crystal  symmetry  case  theory  remark  result
PtIr2Fe  -  (100) slab, ≈8-Å-thick layer  PBEsol  -  a 3.802 Å; unit cell dimension b 7.580 Å; mean nearest-neighbor separation 2.586 Å; thickness t measured between outermost atomic centres 5.722 Å
cubic ZnRh  Pm-3m, No. 221  -  PBEsol+DMFT  -  maximum dynamically screened moment of a d shell in the paramagnetic state 0.078 μB; highest instantaneous on-site magnetic moment of the d electrons 1.078 μB; quasiparticle mass enhancement 1.175
monoclinic TaSiC2  Cm, No. 8  -  HSE12s  -  density of states within about 0.4 eV of the Fermi energy 0.231 states/eV per atom
cubic AlMo  Fd-3m, No. 227  Ge replacing Al (Ge_Al), 1/16 substitution  PBEsol  doubtful: the average over energy may be far from the value at the Fermi level itself, and can even change the other way  density of states within about 0.4 eV of the Fermi energy 0.360 states/eV per atom
tetragonal Cu5PdBaP2  P4/mmm, No. 123  As replacing P (As_P), 1/8 substitution  r²SCAN  -  density of states within about 0.4 eV of the Fermi energy 0.328 states/eV per atom
InAlSb2  P-4m2  (100) surface, 20.2 Å film  r²SCAN  -  ionization potential (IP) 4.82 eV
Sn3Ge2Si  Cm  (010) surface, 8.6 Å film, hydrogen-capped  PBEsol  -  conduction band minimum below the vacuum level 3.62 eV
rhombohedral Sn10Au4Ni (0001) surface  R-3m, No. 166  19.9 Å thick film  r²SCAN  -  theoretical band-gap energy 0.00 eV